1. BaTiV2O8 in P-3m1: MS0 electron effective mass 1.09 m0
2. SnC2N2Se2 in P-1: mBJ electron effective mass 1.45 m0
3. KNaIn2I4 in P2/m: GGA-PBEsol electron effective mass 0.35 m0
4. LaNaOS in P4/nmm: optB88-vdW electron effective mass 0.38 m0
5. Cd2Pb2SSe2Te in Amm2: PBEsol+D3 electron effective mass 0.59 m0
6. BaSeI in Immm: r²SCAN electron effective mass 0.85 m0
7. Sc4O4I3Br in Cm: HSE06+D3(BJ) electron effective mass 1.36 m0
8. Cu2MnSiSe4 in I-42m: TASK electron effective mass 0.17 m0
9. HfSe2IBr in C2: LDA electron effective mass 0.64 m0
10. CdAsO2Cl in P21/m: r²SCAN+D4 electron effective mass 0.76 m0
11. SrMg2Sb2O8 in R-3: r²SCAN+D3(BJ) electron effective mass 0.38 m0
12. Cs3SbTe3 in R3m: r²SCAN electron effective mass 0.51 m0
13. KTlSeS in Ima2: LDA electron effective mass 0.24 m0
14. Li2RbPSe4 in I-42m: r²SCAN electron effective mass 0.59 m0
15. Au2SiS3 in Cc: optB88-vdW electron effective mass 0.44 m0
16. Cd3Zn2Te5 in I-4m2: GGA-PBEsol electron effective mass 0.07 m0